DFT results

BaHfSe3 (Cmcm), (110) surface, 10.0 Å film by HSE06 hybrid DFT => calculated E_g (direct) 2.260 eV